Computed values

Calculations on LaLuAl2O6 [I-42m] (+1% biaxial strain in the (001) plane) with PBEsol yield a strain perpendicular to the (001) plane of -0.701 %.